Simulation summary

zinc-blende InBi, (110)-oriented surface, film thickness 11.9 Å / DFT-PBE (remark: doubtful: it includes the strain energy of another functional's geometry) / γ$_{surf}$: 0.25 J m⁻²
HfTiO$_{4}$ (No. 13) / DFT-PBEsol / theoretical VBM–CBM gap: 2.79 eV [observed: HfTiO4 (orthorhombic, Pbcn): optical gap 3.42 eV (film, annealed, indirect allowed transition, XPS Hf:Ti 0.38:0.62, optical absorption)]
Cd5SeTe4 (Cm), neutral Te interstitial, 30-atom cell, from the pure elements / MACE-MPA-0 (machine-learned potential) / defect formation energy: 1.27 eV
CrMoCN (P3m1), (11-20) surface, 7.0 Å film / DFT-PBE (remark: doubtful) / work function Φ: 4.18 eV
PdCd$_{3}$ (No. 221), (111)-oriented surface, film thickness 9.6 Å / DFT-PBEsol / γ$_{surf}$: 0.79 J m⁻²
Ta3NbAs4O20 (Pm) / DFT-PBE / D$_{calc}$: 4.567 g/cm³ / mean nearest-neighbour (NN) spacing: 1.759 Å / lattice parameter along the a axis: 6.949 Å / b-axis lattice constant: 5.568 Å / lattice constant c: 11.80 Å / angle β between the conventional lattice vectors a and c: 90.03 degrees
Ti3Co3SiGe2 (P-6) / DFT-PBE / average DOS within approximately ±0.4 eV of the Fermi level: 0.768 states/eV per atom / degree of spin polarisation around E$_{F}$: 3.10 % / highest spin magnetic moment among all atomic sites: 0.179 Bohr magnetons / formation energy referenced to the P31m phases of TiCoGe and TiCoSi: 3.186 meV atom⁻¹
ZrTiNb$_{2}$N$_{4}$ (No. 12) / PET-MAD-S 1.6 (machine-learned potential) / Voigt–Reuss–Hill shear modulus: 126.2 GPa / VRH Young's modulus: 322.7 GPa
MnNiP (No. 189), P-site As (next to 6 Mn and 3 Ni), sublattice concentration 1/9 / DFT-PBE (remark: doubtful: it includes the strain energy of another functional's geometry) / energy of substitution: 1.00 eV
Mg3P2 (P-3m1) / DFT-PBEsol / theoretical VBM–CBM gap: 1.12 eV [observed: Mg3P2 (Ia-3): band gap 1.6 eV (approximate value)]
BaCaSi$_{4}$ (No. 20), (110)-oriented surface, film thickness 13.0 Å / BLYP (remark: doubtful: it includes the strain energy of another functional's geometry) / γ$_{surf}$: 0.40 J m⁻²
In$_{2}$TeSe (No. 31), neutral In vacancy (site 1 of 4), 32 atoms per supercell / DFT (LDA) / theoretical maximum gap around the Fermi energy: 0.367 eV / theoretical occupied-unoccupied gap: 0.000 eV
Li2Sr6SbAsO12 (R-3) / DFT-HSE06 (remark: doubtful: it includes the strain energy of another functional's geometry) / formation energy referenced to the R$\bar{3}$c phases of LiSr$_{3}$SbO$_{6}$ and LiSr$_{3}$AsO$_{6}$: 1.732 meV atom⁻¹
Sn$_{4}$GeSeTe$_{4}$ (No. 160), (11$\bar{2}$0)-oriented surface, film thickness 4.4 Å / DFT (LDA) / theoretical minimum direct band gap: 0.844 eV
HfZr$_{3}$O$_{8}$ (No. 38), neutral O vacancy (site 1 of 6), 24-atom supercell, referenced to the pure elements / MACE-MPA-0 (machine-learned potential) / defect formation energy: 6.02 eV
CdSnGe$_{2}$Te$_{2}$ (No. 160), two-dimensional crystal, 1 layer thick / DFT (LDA) (remark: doubtful) / work function Φ: 5.67 eV